First-principles data

formula, case, functional, remark, vacuum level of the positively polarized surface relative to the negatively polarized surface [eV]
isolated slab with 12 metal-atom layers built from bulk ferroelectric Pca21 Hf₀.₅Zr₀.₅O₂ in the (101) orientation, "adsorbate-free, polar along c, Hf and Zr ordered in alternate layers", LDA on r²SCAN+rVV10 geometries, not checked against measurements; it may have no barrier to the lower form; only metastable, -3.08
a free-standing (001) film of 6 cation layers cut from polar orthorhombic (Pca21) ZrO2, "polar axis c, with 1 HCl taken up on each face per 27 Å² cell, faces named by its polarization as cut", PBEsol on r²SCAN+rVV10 geometries, "not checked against measurements; the film left that phase as it relaxed, and what it became depends on the search; sensitive to the arrangement of H", -0.25
isolated slab with 6 metal-atom layers built from bulk ferroelectric Pca21 HfO₂ in the (001) orientation, "1 adsorbed H₂O per face in a 26 Å² cell, negative face given 1 H⁺ taken from the positive face, polar direction c", PBEsol on r²SCAN+rVV10 geometries, not checked against measurements; sensitive to the arrangement of H, 1.25